Simulation summary

GGA-PBEsol run on (110) SrTiO₃/SrHfO₃ perovskite SL, 3 and 1 cation planes in turn, stress-free, space group P21, pseudocubic axes a ≤ b (remark: not checked against measurements; omits the quantum motion that keeps real SrTiO3 non-polar) finished: mean polar displacement of Ti along a = 0.000 Å, mean polar displacement of Ti along b = 0.000 Å, mean polar displacement of Ti along c = 0.135 Å
GGA-PBEsol run on perovskite BaTiO₃ with 1 In and 1 Nb both substituting for Ti per 8 formula units, lowest arrangement found, stress-free, space group Cm, pseudocubic axes a ≤ b ≤ c (remark: not checked against measurements; includes local shifts around the defects) finished: mean polar displacement of Ti along a = 0.083 Å, mean polar displacement of Ti along b = 0.083 Å, mean polar displacement of Ti along c = 0.153 Å
r2SCAN+rVV10 run on anatase TiO₂ supercell of 16 formula units with 1 Ti replaced by Gd and 1 H added interstitially, lowest arrangement found, stress-free, space group Pm, the ideal anatase cell's axes a ≤ b (remark: not checked against measurements; functionals disagree on whether it's polar; includes local shifts around the defects) finished: mean polar displacement of Ti along a = 0.000 Å, mean polar displacement of Ti along b = 0.006 Å, mean polar displacement of Ti along c = 0.007 Å, ionic polarization from formal charges = 0.2 μC/cm²
GGA-PBEsol run on perovskite SrTiO3 with 1 Pb for Sr in 8 formula units, stress-free, space group R3, pseudocubic axes a ≤ b ≤ c (remark: not checked against measurements; omits the quantum motion that keeps real SrTiO3 non-polar; includes local shifts around the defects) finished: mean polar displacement of Ti along a = 0.065 Å, mean polar displacement of Ti along b = 0.065 Å, mean polar displacement of Ti along c = 0.065 Å
GGA-PBEsol run on rutile TiO2 with 2 Sc for Ti and 1 O vacancy in 24 formula units, lowest arrangement found, stress-free, space group P1, the ideal rutile cell's axes a ≤ b (remark: not checked against measurements; undoped rutile TiO2 comes out much too soft; includes local shifts around the defects) finished: mean polar displacement of Ti along a = 0.002 Å, mean polar displacement of Ti along b = 0.008 Å, mean polar displacement of Ti along c = 0.005 Å
DFT-LDA run on Sc/Cl co-substituted rutile TiO₂ (1 Ti-site Sc and 1 O-site Cl per 16 f.u.), lowest arrangement found, stress-free, space group Cm, the ideal rutile cell's axes a ≤ b (remark: not checked against measurements; the rutile cell can't hold a distortion that may lower it; undoped rutile TiO2 comes out much too soft; includes local shifts around the defects) finished: mean polar displacement of Ti along a = 0.060 Å, mean polar displacement of Ti along b = 0.060 Å, mean polar displacement of Ti along c = 0.008 Å
GGA-PBEsol run on Ruddlesden-Popper Sr4Ti3O10 with 1 La for Sr and 1 Na for Sr in 2 formula units, lowest arrangement found, stress-free, space group P1, the ideal Ruddlesden-Popper cell's axes a ≤ b (remark: not checked against measurements; the Ruddlesden-Popper cell can't hold tilts that may lower it; includes local shifts around the defects) finished: mean polar displacement of Ti along a = 0.003 Å, mean polar displacement of Ti along b = 0.024 Å, mean polar displacement of Ti along c = 0.028 Å
DFT-LDA run on CaTiO₃ perovskite with 2 In on Ti sites and 1 oxygen vacancy per 8 f.u., lowest arrangement found, stress-free, space group P1, pseudocubic axes a ≤ b ≤ c (remark: not checked against measurements; includes local shifts around the defects) finished: mean polar displacement of Ti along a = 0.031 Å, mean polar displacement of Ti along b = 0.050 Å, mean polar displacement of Ti along c = 0.008 Å
GGA-PBEsol run on Bi/Sc co-doped BaTiO₃ perovskite (2 Bi replacing Ba and 2 Sc replacing Ti per 8 f.u.), one quasi-random cell, stress-free, space group Cm, pseudocubic axes a ≤ b ≤ c (remark: not checked against measurements; includes local shifts around the defects) finished: mean polar displacement of Ti along a = 0.042 Å, mean polar displacement of Ti along b = 0.042 Å, mean polar displacement of Ti along c = 0.244 Å
r2SCAN+rVV10 run on perovskite modification of PbTiO₃, (111) film at -2% biaxial strain, space group P1, pseudocubic axes a ≤ b ≤ c (remark: not checked against measurements; functionals give different space groups; one mode may be slightly unstable) finished: mean polar displacement of Ti along a = 0.079 Å, mean polar displacement of Ti along b = 0.095 Å, mean polar displacement of Ti along c = 0.206 Å
DFT-LDA run on 16-formula-unit anatase TiO₂ cell containing 1 Gd_Ti and 1 F_O, lowest arrangement found, stress-free, space group P1, the ideal anatase cell's axes a ≤ b (remark: not checked against measurements; functionals give different space groups; includes local shifts around the defects) finished: mean polar displacement of Ti along a = 0.006 Å, mean polar displacement of Ti along b = 0.003 Å, mean polar displacement of Ti along c = 0.025 Å
r2SCAN+rVV10 run on Al/P co-substituted anatase TiO₂ with 1 Al and 1 P on the Ti sublattice per 16 f.u., lowest arrangement found, stress-free, space group P1, the ideal anatase cell's axes a ≤ b (remark: not checked against measurements; includes local shifts around the defects) finished: mean polar displacement of Ti along a = 0.017 Å, mean polar displacement of Ti along c = 0.009 Å